Calculated properties

| compound | space group | system | theory | remark | result |
|---|---|---|---|---|---|
| Ir(CH2CHCHCH)/Ir(100) | - | - | RPBE//rev-vdW-DF2 | the same calculation in rev-vdW-DF2 missed its lab check | formation energy (against Ir(s), CH4(g) and H2(g)) 4.47 eV |
| monoclinic HfO2 | P21/c | N on O's site next to Ti on Hf's site, charge +2, spin 1/2, on the O site with 3 Hf at a mean 2.08 Å, about C1 symmetry | r2SCAN on HSE06 geometries | - | net spin on all the Hf atoms 0.02 electrons; net spin on all the N atoms 0.77 electrons; net spin on all the O atoms 0.25 electrons; net spin on all the Ti atoms -0.04 electrons |
| decomposition of adsorbed CCC to adsorbed C2 and adsorbed atomic carbon on Al/Co-terminated CoAl(110) | - | - | harmonic transition-state theory on RPBE//rev-vdW-DF2 | the program warned about an electronic state | log10 of the backward rate constant in s⁻¹ (300 °C, per site at unit coverages) 2.1 |
| third transition state in the aqueous cleavage of the Si-Si bond of Si(OH)3-Si(SiH3)(GeH3)2 (a cluster model of SiGe) by HF | - | 3 further explicit waters, etchant at 1 mol/L, associative path; at this point: H transfer | B3LYP-D4/C-PCM | - | Si-Si distance (bond to the leaving group) 4.330 Å; magnitude of the imaginary frequency 862 cm-1 |
| cubic diamond (C) | - | substitutional Ge impurity neighboring a native C interstitial, charge -1, spin 1/2, about Cs symmetry, nucleus: C with 4 C at 1.44 to 1.60 Å, 2.26 Å from the atom with the most spin, mean of 2 alike | DFT-HSE06 | - | isotropic ¹³C hyperfine coupling a 33.1 MHz; axial ¹³C hyperfine coupling b (A∥ = a + 2b) 3.40 MHz; net spin on the atom (in its Voronoi cell) 0.028 electrons; net s spin on the atom (in its PAW sphere) 0.005 electrons; net p spin on the atom (in its PAW sphere) 0.015 electrons |
| reaction Co(CH3CH(CH3)NCHCNCH(CH3)CH3)* → Co* + CH3CH(CH3)NCHCNCH(CH3)CH3* on Co/Si-terminated CoSi(100) precovered with 12.8 Si per nm² | - | 1.56 nm² cell | RPBE//rev-vdW-DF2 | this method puts whole depositions too far uphill; the surface itself rearranges; the layer rearranges into a higher form than its reference, and a lower one may exist | reaction energy (each species adsorbed separately) -0.35 eV |
| amorphous phase of WO3 | - | reaction W-O + H2 → W-H + H-O of one molecule with one W-O bond, at one 2.02 Å bond picked as typical, with the attacked W bonded to 5 O, and the leaving O to 2 W at an angle of 170° to the bond | r2SCAN+rVV10 | this method missed its lab check on reaction energies; a learned potential made the glass; other bonds change too; its cells are open ones, with large voids; the search is unsure in glasses with a metal; reducing the cations instead may be far more favourable; the attacked bond doesn't fully break | reaction energy (from the free gas and the empty glass, negative if favourable) 0.56 eV |
| monoclinic ZrO2 | P21/c | Cl on O's site next to Ge on Zr's site, charge 0, spin 1/2, on the O site with 3 Zr at a mean 2.09 Å, about C1 symmetry, nucleus: O with 3 Zr at 2.13 to 2.28 Å and 1 Ge at 2.16 Å, 2.16 Å from the atom with the most spin | r2SCAN on HSE06 geometries | this charge is never the stable one; in a test radical the isotropic part was over 25% off the all-electron value | isotropic ¹⁷O hyperfine coupling a -105 MHz; axial ¹⁷O hyperfine coupling b (A∥ = a + 2b) -15.3 MHz |
| TiBr4 + TiCl4 → TiBr3Cl + TiBrCl3 (gas-phase ligand exchange) | - | - | ωB97X-D3(BJ) | - | Ti-Cl distance (new bond in the first product) 2.15 Å; Ti-Cl Mayer bond order (new bond in the first product) 1.23; Hirshfeld charge on the Ti in the first product 0.33 e; Ti-Br distance (new bond in the second product) 2.30 Å; Ti-Br Mayer bond order (new bond in the second product) 1.21; Hirshfeld charge on the Ti in the second product 0.39 e |
| MgO | Fm-3m | Al on Mg's site next to interstitial H, charge +1, spin 1/2, about Cs symmetry, nucleus: Mg with 1 H at 1.87 Å and 6 O at 2.07 to 2.20 Å, 1.87 Å from the atom with the most spin, mean of 2 alike | DD-PBE0 on HSE06 geometries | this charge is never the stable one | quadrupole coupling eQVzz/h of ²⁵Mg -1.65 MHz; net spin on the atom (in its Voronoi cell) -0.001 electrons |
| gaseous NiCl2(py) | - | name: dichloro(pyridine)nickel | G0W0@ωB97X-D3(BJ)//ωB97X-D3(BJ) | not checked against measurements | binding energy of occupied level 37 (counted from the highest, with levels of like energy grouped) 30.4 eV |
| bare Mo(110) | - | band of the Mo-O stretch of O bonded to C and three Mo (the higher in wavenumber of 2 such; one mode per cell) at the reacting site before the step OMe* → O* + CH3* (earlier: OMe is adsorbed alone), 1.1 nm² cell | r2SCAN+rVV10 | such values missed their lab check in r2SCAN+rVV10 | harmonic wavenumber 383 cm-1; harmonic wavenumber with D in place of H 370 cm-1 |
| θ-phase CuAl2(101) slab with Al/Cu-terminated face carrying an adlayer of Si atoms | - | 1.41 nm² cell | rev-vdW-DF2 | - | work function (0.7 per nm²) 4.56 eV; mean Bader charge per adsorbate (0.7 per nm²) -1.30 e; work function (4.3 per nm²) 4.41 eV; mean Bader charge per adsorbate (4.3 per nm²) -1.41 e |
| reaction SiN(C(CH3)(NCH(CH3)2))(CH(CH3)2)* → iPr-amd* + Si* on Co/Si-terminated CoSi2(110) | - | iPr-amd: N,N'-diisopropylacetamidinate | rev-vdW-DF2 | this method missed its lab check | activation barrier from the adsorbed reactant 0.93 eV |
| lone F atom on monolayer h-BN (free-standing) with an SW (5-7-7-5) defect | - | the relaxed defect's two sides differ, and one is called the upper, at the transition state for passing through | HSE06-D3(BJ) on r2SCAN+rVV10 geometries | bonds of the sheet break open; the atom heals the defect | net spin moment 1 μB; computed gap between the filled and empty levels at Γ (in a periodic sheet of 72 atoms) 2.72 eV |
| amorphous phase of In-Ga-Zn-O with 2:3:1 cation stoichiometry | - | O atom (neighbours Ga at 1.86 Å (which has 4 O), Ga at 1.91 Å (4 O), In at 2.11 Å (5 O); 3.36 Å from the defect) at an O vacancy holding one H (charge +1; as H on metal; the missing O was bonded to 1 In and 2 Ga; nearest metals Ga at 1.8 Å, In at 1.9 Å, Ga at 2.8 Å, Ga at 3.3 Å and Ga at 3.4 Å) | r2SCAN ΔSCF | not checked against measurements; a learned potential made the glass; without the cell's charged background, about 0.2 eV higher per unit of positive charge | core-level O 1s binding-energy shift (relative to its element's mean in the defect-free film) 0.24 eV |
| wurtzite GaN | P63mc, #186 | Ca atom occupying a Ga lattice site neighboring a Cd atom occupying a Ga lattice site, net spin 1 μB at charge -1 and 0 μB at charge -2, in a metastable form at charge -2 | DD-r2SCAN | the pair isn't bound at some charges | mass-weighted displacement ΔQ between the charge states (-1/-2) 2.09 amu^½ Å; largest displacement of an atom between the charge states (-1/-2) 0.17 Å |
| amorphous phase of In-Ga-Zn-O with 2:1:1 cation stoichiometry | - | In atom (bonded to 6 O; 2.52 Å from the defect) at interstitial H (charge +1; as a hydroxyl; nearest metals Zn at 2.5 Å, In at 2.5 Å, Ga at 2.7 Å, In at 2.7 Å and In at 2.9 Å) | DFT-r2SCAN | such values missed their lab check, which had only other elements; a learned potential made the glass; includes a lasting rearrangement of the glass; the sign means little, as η is near 1 | quadrupole coupling C_Q of ¹¹⁵In -199 MHz; field-gradient asymmetry η 0.98 |
| tetragonal MgF2 | - | Se atom occupying a F lattice site | DFT-r2SCAN | the spin is unsure | unpaired electrons (charge -1) 0.0; local moment on the Se atom (charge +4, in its PAW sphere) 0.50 μB; local moment on the Se atom (charge +2, in its PAW sphere) 0.51 μB; local moment on the Se atom (charge +1, in its PAW sphere) 1.04 μB; local moment on the Se atom (charge 0, in its PAW sphere) 0.54 μB |
| 4H-SiC | - | Ga atom occupying a Si lattice site neighboring a Sc atom occupying a Si lattice site, in its lowest form at each charge | DD-r2SCAN | the pair may not be bound; not checked against measurements | lowest principal value of the elastic dipole (positive if it expands the crystal) (charge -2, Fermi level at the valence band top) 19.7 eV; middle principal value of the elastic dipole (positive if it expands the crystal) (charge -2, Fermi level at the valence band top) 21.5 eV; highest principal value of the elastic dipole (positive if it expands the crystal) (charge -2, Fermi level at the valence band top) 23.4 eV |
| zinc blende AlN co-doped with 12.5% Be and 12.5% Zr on the cation sites | - | stress-free, one quasi-random Al36Be6Zr6N48 cell | DFT-r2SCAN | not checked against measurements | energy relative to the wurtzite phase 45.2 meV per formula unit |
| O_1 on Au(111) | - | - | transition-state theory on PBEsol with r2SCAN+rVV10's prefactor | the same calculation in r2SCAN+rVV10 missed its lab check on barriers | rate per path of hopping in the easiest direction (25 °C) 25000 s⁻¹; rate per path of hopping in the easiest direction (100 °C) 1.3e+06 s⁻¹; rate per path of hopping in the easiest direction (250 °C) 1.1e+08 s⁻¹; rate per path of hopping in the easiest direction (400 °C) 1.3e+09 s⁻¹ |
| insertion Ta(CH3)3Cl2(g) + SiCl2(g) → Ta(SiCl2CH3)(CH3)2Cl2(g) | - | - | PBE0-D3(BJ) on a saddle from the learned potential OrbMol-v2 | not checked against measurements; DFT didn't confirm this saddle | transition-state electronic energy relative to the separated reactants (singlet path) -19.6 kJ/mol |
| gaseous CoCl2(OMe2) | - | name: dichloro(dimethyl ether)cobalt | binary-encounter-Bethe (BEB) theory on G0W0 levels//ωB97X-D3(BJ) | not checked against measurements | electron-impact ionization rate coefficient (Maxwellian electrons, kT = 2 eV) 3.3e-16 m³/s; electron-impact ionization rate coefficient (Maxwellian electrons, kT = 3 eV) 3e-15 m³/s; electron-impact ionization rate coefficient (Maxwellian electrons, kT = 5 eV) 2e-14 m³/s; electron-impact ionization rate coefficient (Maxwellian electrons, kT = 10 eV) 1.1e-13 m³/s |